Simulation summary

- gas-phase reaction Ni(dmap)2 → Ni(dmap) + dmap, dmap: 1-dimethylamino-2-propoxo: ωB97M-V//PBE0-D3(BJ) (remark: not checked against measurements; unsure, as CCSD(T) disagrees; a ground state's spin is unsure) bond dissociation enthalpy at 298 K 438.6 kJ/mol, Gibbs energy of reaction at 298 K and 1 bar 365 kJ/mol, Gibbs energy of reaction at 500 K and 1 bar 314 kJ/mol, Gibbs energy of reaction at 700 K and 1 bar 264 kJ/mol
- gas-phase reaction SiH3(Me-amd) → SiH3 + Me-amd, Me-amd: N,N'-dimethylacetamidinato: ωB97M-V//PBE0-D3(BJ) (remark: not checked against measurements) bond dissociation enthalpy at 298 K 387.7 kJ/mol, Gibbs energy of reaction at 298 K and 1 bar 337 kJ/mol, Gibbs energy of reaction at 500 K and 1 bar 302 kJ/mol, Gibbs energy of reaction at 700 K and 1 bar 266 kJ/mol
- gas-phase reaction TeH(OEt) → TeH + OEt: ωB97M(2)//PBE0-D3(BJ) (remark: not checked against measurements; spin-orbit coupling is treated only roughly) bond dissociation enthalpy at 298 K 207.2 kJ/mol
- gas-phase reaction LaCl3(thf) → LaCl3 + THF, thf: tetrahydrofuran: PBE0-D3(BJ) (remark: not checked against measurements) bond dissociation enthalpy at 298 K 121.5 kJ/mol, reaction entropy at 298 K and 1 bar 157 J/(mol K)
- gas-phase reaction TiMe4 → TiMe3 + Me: ωB97M(2)//PBE0-D3(BJ) bond dissociation enthalpy at 298 K 264.1 kJ/mol
- gas-phase reaction Ir(thd)(cod) → Ir(thd) + cod, cod: 1,5-cyclooctadiene, thd: 2,2,6,6-tetramethyl-3,5-heptanedionato: ωB97M-V//PBE0-D3(BJ) (remark: not checked against measurements) bond dissociation enthalpy at 298 K 481.1 kJ/mol, Gibbs energy of reaction at 298 K and 1 bar 416 kJ/mol, Gibbs energy of reaction at 500 K and 1 bar 371 kJ/mol, Gibbs energy of reaction at 700 K and 1 bar 326 kJ/mol
- gas-phase reaction TaF3Cl2 → TaF2Cl2 + F: CCSD(T)//PBE0-D3(BJ) bond dissociation enthalpy at 298 K 556.1 kJ/mol
- the gas-phase reaction InCl3(OMe2) → InCl3 + Me2O: PBE0-D3(BJ) (remark: this method missed its lab check) bond dissociation enthalpy at 298 K 91.7 kJ/mol, reaction entropy at 298 K and 1 bar 146 J/(mol K)
- the gas-phase reaction TiCl3(NHiPr) → TiCl3 + NHiPr: PBE0-D3(BJ) (remark: not checked against measurements) bond dissociation enthalpy at 298 K 313.7 kJ/mol, reaction entropy at 298 K and 1 bar 190 J/(mol K)
- the gas-phase reaction CuCl(NMe3) → CuCl + NMe3: ωB97M(2)//PBE0-D3(BJ) (remark: this method missed its lab check) bond dissociation enthalpy at 298 K 204.4 kJ/mol
- the gas-phase reaction ZrF2(OH)2 → ZrF(OH)2 + F: ωB97M(2)//PBE0-D3(BJ) (remark: not checked against measurements) bond dissociation enthalpy at 298 K 645.0 kJ/mol
- gas-phase reaction Ir(Me-amd)(CO)2 → Ir(Me-amd)(CO) + CO, Me-amd: N,N'-dimethylacetamidinato: PBE0-D3(BJ) (remark: not checked against measurements) bond dissociation enthalpy at 298 K 292.7 kJ/mol, reaction entropy at 298 K and 1 bar 160 J/(mol K)
- gas-phase reaction ScPh3 → ScPh2 + Ph: CCSD(T)//PBE0-D3(BJ) (remark: not checked against measurements) bond dissociation enthalpy at 298 K 364.5 kJ/mol
- the gas-phase reaction GeF2(OH)2 → GeF(OH)2 + F: ωB97M(2)//PBE0-D3(BJ) bond dissociation enthalpy at 298 K 529.7 kJ/mol
- gas-phase reaction SnHI3 → SnHI2 + I: PBE0-D3(BJ) bond dissociation enthalpy at 298 K 237.8 kJ/mol, reaction entropy at 298 K and 1 bar 147 J/(mol K)
- gas-phase reaction AsCl2(OiPr) → AsCl2 + OiPr: r2SCAN-D4//PBE0-D3(BJ) (remark: not checked against measurements) bond dissociation enthalpy at 298 K 298.8 kJ/mol
- gas-phase reaction PH2(vinyl) → PH2 + vinyl: PBE0-D3(BJ) (remark: not checked against measurements) bond dissociation enthalpy at 298 K 332.3 kJ/mol, reaction entropy at 298 K and 1 bar 166 J/(mol K)
- gas-phase reaction SiMe3(OEt) → SiMe3 + OEt: ωB97M(2)//PBE0-D3(BJ) (remark: not checked against measurements) bond dissociation enthalpy at 298 K 495.2 kJ/mol
- gas-phase reaction Pt(triaz)2 → Pt(triaz) + triaz, triaz: 1,3-diisopropyltriazenido: ωB97M(2)//PBE0-D3(BJ) (remark: not checked against measurements) bond dissociation enthalpy at 298 K 468.5 kJ/mol
- gas-phase reaction BMe2(NEt2) → BMe(NEt2) + Me: CCSD(T)//PBE0-D3(BJ) (remark: not checked against measurements) bond dissociation enthalpy at 298 K 424.6 kJ/mol
- gas-phase reaction AlMe2Cl(AsH3) → AlMe2Cl + AsH3: r2SCAN-D4//PBE0-D3(BJ) (remark: this method missed its lab check) bond dissociation enthalpy at 298 K 38.0 kJ/mol
- gas-phase reaction Ga(iPr)Cl2 → GaCl2 + iPr: r2SCAN-D4//PBE0-D3(BJ) (remark: not checked against measurements) bond dissociation enthalpy at 298 K 253.3 kJ/mol
- gas-phase reaction SiPhF3 → SiF3 + Ph: r2SCAN-D4//PBE0-D3(BJ) (remark: not checked against measurements) bond dissociation enthalpy at 298 K 424.5 kJ/mol
- gas-phase reaction Cu(nacnac)(PMe3) → Cu(nacnac) + PMe3, nacnac: N,N'-dimethyl-2,4-pentanediiminato: r2SCAN-D4//PBE0-D3(BJ) (remark: this method missed its lab check) bond dissociation enthalpy at 298 K 160.9 kJ/mol
- gas-phase reaction MgCpBr → MgCp + Br: PBE0-D3(BJ) (remark: not checked against measurements) bond dissociation enthalpy at 298 K 405.9 kJ/mol, reaction entropy at 298 K and 1 bar 126 J/(mol K)
- gas-phase reaction AlI → Al + I: PBE0-D3(BJ) (remark: not checked against measurements) bond dissociation enthalpy at 298 K 353.6 kJ/mol, reaction entropy at 298 K and 1 bar 97 J/(mol K)
- gas-phase reaction SnCl3(NMe2) → SnCl2(NMe2) + Cl: PBE0-D3(BJ) bond dissociation enthalpy at 298 K 316.9 kJ/mol, reaction entropy at 298 K and 1 bar 156 J/(mol K)
- gas-phase reaction HfCl(OiPr)3 → Hf(OiPr)3 + Cl: ωB97M(2)//PBE0-D3(BJ) (remark: not checked against measurements) bond dissociation enthalpy at 298 K 523.0 kJ/mol
- gas-phase reaction S(NH2)2 → S(NH2) + NH2: PBE0-D3(BJ) (remark: not checked against measurements) bond dissociation enthalpy at 298 K 247.7 kJ/mol, reaction entropy at 298 K and 1 bar 168 J/(mol K)
- gas-phase reaction SiF3(OAc) → SiF3 + OAc: ωB97M(2)//PBE0-D3(BJ) (remark: not checked against measurements) bond dissociation enthalpy at 298 K 523.4 kJ/mol
- gas-phase reaction Si(OMe)3(acac) → Si(OMe)2(acac) + OMe, acac: acetylacetonato: ωB97M-V//PBE0-D3(BJ) (remark: not checked against measurements) bond dissociation enthalpy at 298 K 294.9 kJ/mol, Gibbs energy of reaction at 298 K and 1 bar 239 kJ/mol, Gibbs energy of reaction at 500 K and 1 bar 201 kJ/mol, Gibbs energy of reaction at 700 K and 1 bar 163 kJ/mol
- gas-phase reaction SeMe(iPr) → SeMe + iPr: ωB97M(2)//PBE0-D3(BJ) bond dissociation enthalpy at 298 K 258.6 kJ/mol